{"compound": "amorphous GeSe", "system": "reaction Ge-Se + CH3OH → Ge-OCH3 + H-Se of one molecule with one Ge-Se bond, at one 2.41 Å bond picked for a low transition state and for a low product, with the attacked Ge bonded to 1 Se and 3 Ge, and the leaving Se to 2 Ge at an angle of 113° to the bond", "method": "rev-vdW-DF2 on r²SCAN+rVV10 geometries", "remark": "not checked against measurements; a learned potential made the glass", "energy of the unreacted molecule adjacent to the bond vs. the isolated molecule and guest-free glass [eV]": -0.70}
{"compound": "a-Si:H with 10 at.% H (H12Si108 model)", "system": "reaction Si-H + HBr → Si-Br + H2 of one molecule with one Si-H bond, at one representative 1.5 Å bond, attacked Si with bond lengths Si–H 1.50 Å and Si–Si 2.38, 2.39 and 2.41 Å, leaving H bonded to 1 Si", "method": "PBE0-D3(BJ) on r²SCAN+rVV10 geometries", "remark": "not checked against measurements; a learned potential made the glass; some cells of the glass have a lower form", "energy of the unreacted molecule adjacent to the bond vs. the isolated molecule and guest-free glass [eV]": 0.84}